BiSbTe<sub>3</sub> (space group P2/m, #10), Pb on the Sb site, chemically ordered alloy by DD-RSH-CAM → distance from the Pb atom to its nearest neighbour, Te (charge -1) 3.15 Å, displacement of the Pb atom from the lattice site (charge -1) 0.06 Å
Al<sub>8</sub>SbAs<sub>7</sub> (space group F-43m, #216), Zn on the Al site, ordered-alloy host, Wyckoff position 16e, coordinated by 3 As and 1 Sb (mean bond length 2.49 Å) by r2SCAN with HSE06 band edges + a polaron self-interaction correction (remark: may be too deep; this method missed its lab check) → transition level above valence band (0/-1) 0.44 eV, transition level below conduction band (0/-1) 1.21 eV
a-La<sub>2</sub>Si<sub>2</sub>O<sub>7</sub>, reaction La-O + NH3 → La-NH2 + H-O of one molecule with one La-O bond, lowest obtained in a survey of bonds of the same type by rev-vdW-DF2 on r2SCAN+rVV10 geometries (remark: the same calculation in r2SCAN+rVV10 missed its lab check on reaction energies; a learned potential made the glass; the search is unsure in glasses with a metal; the attacked bond doesn't fully break) → reaction energy (from the free gas and the empty glass, negative if favourable) -0.31 eV
reaction Si2H6* → 2 SiH3* on Co/Si-terminated CoSi(100) precovered with 0.6 iPr-dad per nm², 1.56 nm² cell, iPr-dad: 1,4-diisopropyl-1,4-diazabutadiene by optB88-vdW//rev-vdW-DF2 (remark: the same calculation in rev-vdW-DF2 missed its lab check on clean surfaces' barriers; it may split as it lands) → activation barrier from the adsorbed reactant 0.64 eV